Simulation summary

Crystal	Space group	Case	Theory	Surface energy γ [J/m²]
monoclinic ordered NiGe0.5Si0.5(001) slab	P21	9.4 Å slab	DFT-PBE	0.70